{"formula": "La2MgO4", "sg": "Cmce", "xc": "r2SCAN + spin-orbit coupling", "energy separation of the spin-split valence bands [meV]": 0.00, "valence-band spin-splitting constant [eV Å]": 0.00, "conduction-band spin splitting [meV]": 0.00, "SOC-induced spin-splitting parameter α (conduction band) [eV Å]": 0.00}